First-principles data

formula; case; functional; remark; result
As dangling bond (backed by one Al, one Ga and one In) with added SH near the interface of Al2O3 on As-terminated In0.5Ga0.5As(001); distance from interface 1 1.1 Å, within In0.5Ga0.5As, upper (001) face ending in As and adjoining Al2O3; HSE06; "one site in one model; the site was built around H, so may be tight; a lower structure may be missing; the passivant doesn't stay bonded at the defect; the defect moves or rebonds away from this site; not checked against measurements"; "passivation reaction energy (negative if exothermic) exchanging atoms with orthorhombic S8 and H2 molecules (Fermi level at mid-gap of In0.5Ga0.5As) -0.65 eV; reaction energy of passivation by H2S with 1/2 H2 released (negative if exothermic), EF at mid-gap of In0.5Ga0.5As -0.23 eV"
Ge_3≡Ge• with added SH near the interface of Al2O3 on Ge(001); 0.5 Å from the bottom Al2O3/Ge(001) interface (interface 2), on the Ge side; HISS; "one site in one model; the site was built around H, so may be tight; a lower structure may be missing; not checked against measurements"; "passivation reaction energy (negative if exothermic) exchanging atoms with orthorhombic S8 and H2 molecules (Fermi level at mid-gap of Ge) -0.57 eV; E(products) − E(reactants) for passivation by H2S yielding 1/2 H2, with εF at germanium midgap -0.07 eV"